First-principles data

When a (101) slab of tetragonal Mn3Al5 intermetallic (I4/mmm, #139) (top layer a half layer of Mn, then Al) is calculated with r2SCAN, the moment within spheres of topmost atoms (Mn) is 3.63 μB.

When a (100) slab of tetragonal Cr3GeN (P-421m, #113) (top layer Cr, then CrGeN) is calculated with r2SCAN, the moment within spheres of topmost atoms (Cr) is 2.87 μB.

When a (101) slab of tetragonal MgFeIr4Ga2 intermetallic (P4/mmm, #123) (top layer a half layer of MgFe, then 2 Ir) is calculated with r2SCAN, the moment within spheres of topmost atoms (Fe) is 3.31 μB.

We ran r2SCAN on a (110) slab of tetragonal Ce3Ga4Cl (cerium gallium chloride) (I4/mcm, #140) (top layer a half layer of Ce2Cl2, then Ce) and found that its moment within spheres of topmost atoms (Ce) is 1.18 μB.